Calculated properties

Q: What does r2SCAN+D3(BJ)-ATM give for LaHfSbO6 in P312, No. 149?
A: The formation enthalpy is -2.98 eV/atom.

Q: What does PET-MAD-S 1.6+D3(BJ) (machine-learned potential) give for Cd3Hg3Se2Te4 in C222?
A: The formation enthalpy is -0.40 eV/atom.